DFT results

formula  symmetry  case  experiment  functional  remark  energy of formation [eV per atom]
Pt7Ag  Fm-3m  -  -  PET-OMat-S (machine-learned potential)  -  -0.01
AgAuZnSiS4  I-4  -  -  DFT-HSE06  -  -0.48
wurtzite SiC  -  starting from the wurtzite structure  SiC (phase not stated): formation enthalpy -15 kcal/mol (298 K)  WC  -  -0.26
Ag2CuS2  P2_1/c  -  -  vdW-DF  -  -0.14
Mg2SnO3  P2/m  -  -  WC  -  -2.02
CsRb2ReO4  P-421m  -  -  vdW-DF2  -  -1.99
GaAlAs2  Pmm2  -  -  SOGGA11  doubtful: it includes the strain energy of another functional's geometry  -0.44
YZn2Sn2  P4/nmm  -  -  PET-OMat-S (machine-learned potential)  doubtful: it relaxed to a cell whose proportions differ from the given one's by over 8%  -0.20
BaAu3Ge  I4mm  -  -  SCAN  doubtful: it includes the strain energy of another functional's geometry  -0.68
CsTlRuBr6  F-43m  -  -  SevenNet-l3i5 (machine-learned potential)  -  -0.89
Cu2ZnGeS4  Ama2  -  -  r²SCAN+D3(BJ)  doubtful: it includes the strain energy of another functional's geometry  -0.61
Y2Pt3PdSn2  P3m1  -  -  DFT-HSE06  -  -1.17